{"formula": "Sb2S", "sg": "P-3m1", "xc": "r2SCAN+D4", "cell volume per atom [Å^3/atom]": 27.7}
{"formula": "Ag2CdSiS4", "sg": "Pc", "case": "temperature: 300, grain: 20", "xc": "r2SCAN", "κL along c at room temperature (r2SCAN-BTE) [W/m-K]": 0.55}